| formula | symmetry | case | method | remark | result |
|---|---|---|---|---|---|
| tetragonal VZnSm2O6 | P4/mmm, tetragonal | - | DFT (PBEsol) | doubtful | density of states within about 0.2 eV of the Fermi energy 1.647 states/eV per atom |
| ZrNbNi2 | Pm | - | DFT (PBEsol) | - | density of states within about 0.2 eV of the Fermi energy 1.100 states/eV per atom; Fermi-surface average of v_F 1.890 10⁵ m/s |
| tetragonal TaLi2Te2 | P-4m2, tetragonal | - | WC | - | density of states within about 0.2 eV of the Fermi energy 0.780 states/eV per atom |
| trigonal Zn2SrSb2 | P-3m1, trigonal | - | DFT (PBEsol) | - | density of states within about 0.2 eV of the Fermi energy 0.042 states/eV per atom |
| Sr2ZrNbO6 | P4/mmm | - | DFT (r2SCAN) | - | density of states within about 0.2 eV of the Fermi energy 0.228 states/eV per atom |
| Ti2AgAl | P4/mmm | - | MS2 | - | density of states within about 0.2 eV of the Fermi energy 1.036 states/eV per atom; Fermi-surface average of v_F 2.936 10⁵ m/s |
| zinc aluminate (ZnAl2O4) | - | sheet | DFT (PBEsol) | - | density of states within about 0.2 eV of the Fermi energy 0.115 states/eV per atom; mean in-plane stiffness (2D Young's modulus) 85.11 N/m |
| monoclinic Ga3Ir2La2Sb3 | Cm, monoclinic | +1% (001) biaxial strain | vdW-DF-cx | - | density of states within about 0.2 eV of the Fermi energy 0.354 states/eV per atom |
| trigonal Ge3Si2C | P3m1, trigonal | -1.5% (0001) biaxial strain, out-of-plane dimension fixed | AM05 | - | density of states within about 0.2 eV of the Fermi energy 0.112 states/eV per atom; strain energy 5.763 meV atom⁻¹; average in-plane normal stress (+ tensile, − compressive) -3.287 GPa |
| cubic ordered Ta3Ge0.5Si0.5 | Pm-3, cubic | +0.5% (110) biaxial strain | DFT (PBEsol) | - | density of states within about 0.2 eV of the Fermi energy 1.040 states/eV per atom; strain energy 0.664 meV atom⁻¹; average in-plane normal stress (+ tensile, − compressive) 1.514 GPa |
| Hf3TiB4 | Cmmm | at 9 GPa | DFT (PBE) | - | density of states within about 0.2 eV of the Fermi energy 0.503 states/eV per atom |
| cubic Co2Hf | Fd-3m, cubic | at 6 GPa | DFT (PBE) | - | density of states within about 0.2 eV of the Fermi energy 1.371 states/eV per atom |
| tetragonal Al3HgLa | I4mm, tetragonal | - | DFT (r2SCAN) | doubtful | density of states within about 0.2 eV of the Fermi energy 0.345 states/eV per atom |
| hexagonal WSnSe4 | P-6m2, hexagonal | constrained to the SnWS4 lattice | rev-vdW-DF2 | - | density of states within about 0.2 eV of the Fermi energy 0.370 states/eV per atom |
| monoclinic ordered Hf0.25Ti0.75Si | Pm, monoclinic | - | WC | - | density of states within about 0.2 eV of the Fermi energy 0.299 states/eV per atom |
| trigonal hafnium ditelluride (HfTe2) | P-3m1, trigonal | +2% (0001) biaxial strain | PBE+D3(BJ) | - | density of states within about 0.2 eV of the Fermi energy 0.261 states/eV per atom; Fermi-surface average of v_F 4.451 10⁵ m/s; strain energy 5.952 meV atom⁻¹; average in-plane normal stress (+ tensile, − compressive) 1.596 GPa |